DFT results

monoclinic Cl6 Mg1 V2 (C2/m), Va_Cl^{0} defect (next to 2 Mg and 1 V), 27-atom simulation cell
functional: r2SCAN
remark: not the ground state
net spin moment of the cell: 19 μB
largest spin moment on one atom: 2.826 μB